[r²SCAN+rVV10 with HSE06 band edges] strontium peroxide (001)/barium stannate (100) heterostructure: valence band offset (SrO2 relative to BaSnO3) = 0.543 eV, conduction band offset (SrO2 relative to BaSnO3) = 2.66 eV
[r²SCAN+rVV10 with HSE06 band edges] yttrium orthosilicate (11-1)/SrMg2Sb2(0001) heterostructure: valence band offset (Y2SiO5 relative to SrMg2Sb2) = -4.03 eV, conduction band offset (Y2SiO5 relative to SrMg2Sb2) = 1.24 eV
[r²SCAN+rVV10 with HSE06 band edges] cubic zirconia(110)/TiPtGe(110) heterostructure: valence band offset (ZrO2 relative to TiPtGe) = -3.43 eV, conduction band offset (ZrO2 relative to TiPtGe) = 0.0566 eV
[r²SCAN+rVV10 with HSE06 band edges] P-3m1 CaMg2Bi2(10-11) on P-4m2 InGaSb2(001) [zincblende (100)]: valence band offset (CaMg2Bi2 relative to InGaSb2) = 0.252 eV, conduction band offset (CaMg2Bi2 relative to InGaSb2) = 0.710 eV
[r²SCAN+rVV10 with HSE06 band edges] P41212 SiO2(001) on P21 HfZrO4(001) [ferroelectric hafnia (100)]: valence band offset (SiO2 relative to HfZrO4) = -0.889 eV, conduction band offset (SiO2 relative to HfZrO4) = 0.947 eV
[r²SCAN+rVV10 with HSE06 band edges] indium phosphide (110)/barium stannate (110) heterostructure: valence band offset (InP relative to BaSnO3) = 2.90 eV, conduction band offset (InP relative to BaSnO3) = 1.69 eV
[r²SCAN+rVV10 with HSE06 band edges] Pnma GdAlO3(100) on Fm-3m HfO2(110) (remark: 4f levels left out): valence band offset (GdAlO3 relative to HfO2) = -1.66 eV, conduction band offset (GdAlO3 relative to HfO2) = -0.252 eV
[r²SCAN+rVV10 with HSE06 band edges] Fm-3m HfO2(111) on Pmc21 AlGaN2(010) [wurtzite (10-10)]: valence band offset (HfO2 relative to AlGaN2) = -1.21 eV, conduction band offset (HfO2 relative to AlGaN2) = -0.171 eV
[r²SCAN+rVV10 with HSE06 band edges] indium phosphate (011)/cubic zinc sulfide (100) heterostructure: valence band offset (InPO4 relative to ZnS) = -1.51 eV, conduction band offset (InPO4 relative to ZnS) = -0.383 eV
[r²SCAN+rVV10 with HSE06 band edges] Pm-3m BaZrO3(110) on I-42d CdSnAs2(100), fit 3: valence band offset (BaZrO3 relative to CdSnAs2) = -3.10 eV, conduction band offset (BaZrO3 relative to CdSnAs2) = 1.39 eV
[r²SCAN+rVV10 with HSE06 band edges] MgAl2Se4(0001)/lithium oxide (111) heterostructure: valence band offset (MgAl2Se4 relative to Li2O) = -0.184 eV, conduction band offset (MgAl2Se4 relative to Li2O) = -4.89 eV
[r²SCAN+rVV10 with HSE06 band edges] boron subphosphide (10-11)/hafnium trisulfide (001) heterostructure, fit 2: valence band offset (B6P relative to HfS3) = -0.372 eV, conduction band offset (B6P relative to HfS3) = 0.893 eV
[r²SCAN+rVV10 with HSE06 band edges] Pnma Sr3SiO(100) on P-4m2 AlGaAs2(100) [zincblende (110)]: valence band offset (Sr3SiO relative to AlGaAs2) = 1.42 eV, conduction band offset (Sr3SiO relative to AlGaAs2) = 0.354 eV
[r²SCAN+rVV10 with HSE06 band edges] F-43m AlP(110) on Pnma GeS(100): valence band offset (AlP relative to GeS) = -0.388 eV, conduction band offset (AlP relative to GeS) = 0.189 eV
[r²SCAN+rVV10 with HSE06 band edges] lanthanum bromide (10-10)/hexagonal molybdenum ditelluride (0001) heterostructure: valence band offset (LaBr3 relative to MoTe2) = -2.55 eV, conduction band offset (LaBr3 relative to MoTe2) = 0.642 eV
[r²SCAN+rVV10 with HSE06 band edges] I41/a CaZnF4(001) on Fd-3m Si(100): valence band offset (CaZnF4 relative to Si) = -5.72 eV, conduction band offset (CaZnF4 relative to Si) = 0.990 eV
[r²SCAN+rVV10 with HSE06 band edges] ruthenium diselenide (100)/zinc gallate (100) heterostructure: valence band offset (RuSe2 relative to ZnGa2O4) = 2.60 eV, conduction band offset (RuSe2 relative to ZnGa2O4) = -0.597 eV
[r²SCAN+rVV10 with HSE06 band edges] disilicon dinitride oxide (110)/Y3GaO6(110) heterostructure: valence band offset (Si2N2O relative to Y3GaO6) = 1.47 eV, conduction band offset (Si2N2O relative to Y3GaO6) = 2.69 eV
[r²SCAN+rVV10 with HSE06 band edges] praseodymium oxyselenide (01-11)/rubidium trisulfide (100) heterostructure (remark: 4f levels left out): valence band offset (Pr2O2Se relative to Rb2S3) = 0.254 eV, conduction band offset (Pr2O2Se relative to Rb2S3) = 0.861 eV
[r²SCAN+rVV10 with HSE06 band edges] Cs2PtC2(10-10)/hexagonal boron nitride (0001) heterostructure: valence band offset (Cs2PtC2 relative to BN) = 4.69 eV, conduction band offset (Cs2PtC2 relative to BN) = 0.685 eV
[r²SCAN+rVV10 with HSE06 band edges] CuNbO3(110)/tellurium dioxide (101) heterostructure: valence band offset (CuNbO3 relative to TeO2) = 1.08 eV, conduction band offset (CuNbO3 relative to TeO2) = -0.805 eV
[r²SCAN+rVV10 with HSE06 band edges] holmium nitride (100)/cesium hexachloroplatinate (110) heterostructure (remark: 4f levels left out): valence band offset (HoN relative to Cs2PtCl6) = 2.25 eV, conduction band offset (HoN relative to Cs2PtCl6) = -0.0735 eV
[r²SCAN+rVV10 with HSE06 band edges] P63/mmc BN(0001) on F-43m InSb(111)A, fit 2: valence band offset (BN relative to InSb) = -3.01 eV, conduction band offset (BN relative to InSb) = 2.29 eV
[r²SCAN+rVV10 with HSE06 band edges] lithium bromide (100)/barium oxide (100) heterostructure: valence band offset (LiBr relative to BaO) = 0.627 eV, conduction band offset (LiBr relative to BaO) = 3.53 eV
[r²SCAN+rVV10 with HSE06 band edges] zinc fluoride (100)/orthorhombic calcium stannate (100) heterostructure, fit 2: valence band offset (ZnF2 relative to CaSnO3) = -1.75 eV, conduction band offset (ZnF2 relative to CaSnO3) = 0.197 eV
[r²SCAN+rVV10 with HSE06 band edges] bixbyite-type praseodymium(III) oxide (100)/sodium fluoride (100) heterostructure (remark: 4f levels left out): valence band offset (Pr2O3 relative to NaF) = 3.05 eV, conduction band offset (Pr2O3 relative to NaF) = -0.741 eV
[r²SCAN+rVV10 with HSE06 band edges] Fm-3m YN(100) on Ia-3 Sc2O3(100): valence band offset (YN relative to Sc2O3) = 2.61 eV, conduction band offset (YN relative to Sc2O3) = -2.01 eV
[r²SCAN+rVV10 with HSE06 band edges] LSO(20-1)/tungsten diselenide (0001) heterostructure: valence band offset (Lu2SiO5 relative to WSe2) = -2.34 eV, conduction band offset (Lu2SiO5 relative to WSe2) = 2.76 eV
[r²SCAN+rVV10 with HSE06 band edges] sodium azide (11-20)/zirconium oxysulfide (110) heterostructure: valence band offset (NaN3 relative to ZrOS) = -0.0567 eV, conduction band offset (NaN3 relative to ZrOS) = 1.70 eV
[r²SCAN+rVV10 with HSE06 band edges] tin disulfide (0001)/calcium magnesium nitride (0001) heterostructure: valence band offset (SnS2 relative to CaMg2N2) = -1.75 eV, conduction band offset (SnS2 relative to CaMg2N2) = -2.78 eV
[r²SCAN+rVV10 with HSE06 band edges] P21/c Ca3WO6(001) on Fd-3m Ge(100): valence band offset (Ca3WO6 relative to Ge) = -3.95 eV, conduction band offset (Ca3WO6 relative to Ge) = 0.00283 eV
[r²SCAN+rVV10 with HSE06 band edges] hexagonal molybdenum disulfide (0001)/Rb2P3(111) heterostructure: valence band offset (MoS2 relative to Rb2P3) = -1.05 eV, conduction band offset (MoS2 relative to Rb2P3) = -0.963 eV